[PBE] CoAl (cobalt aluminide), (100) film, about 8 Å thick (on the ordered crystal's own axes), with Ge for the outermost Al: density of states within about 0.2 eV of the Fermi level = 0.942 states/eV per atom, spin polarisation near the Fermi level = -24.62 %, largest spin moment on one atom = 1.218 μB
[r2SCAN] Ta2VC3 [Immm]: density of states within about 0.2 eV of the Fermi level = 0.410 states/eV per atom
[PBEsol] Nb2WMo2(0001) [R-3m, #166], 9.2 Å film: density of states within about 0.2 eV of the Fermi level = 0.898 states/eV per atom
[LDA] TiMoN2(10-10) [P-3m1, #164], 9.7 Å film: density of states within about 0.2 eV of the Fermi level = 0.444 states/eV per atom